Task: estimate the r2SCAN+rVV10 result for the etch step (*O)2SiF2 + HF(g) → (*O)SiF3 + *OH (HF breaking the Si-O back bond, with a neighbouring group of the surface as the proton's relay; once the site has reacted with 1 HF) on a-SiO2 surface, OH coverage 4.1 nm⁻² (Si site with initial d(Si–F) = 1.57, 1.57 Å and d(Si–O) = 1.61, 1.61 Å, 1.45 nm² supercell) (remark: one patch of a glass that a learned potential made; one site of one small amorphous model; the surface is metastable, as it has a lower form).
Answer: new silicon–fluorine bond length in the product 1.58 Å, length of the new O-H bond in the product (shorter of two) 0.96 Å and length of the new O-H bond in the product (longer of two) 0.97 Å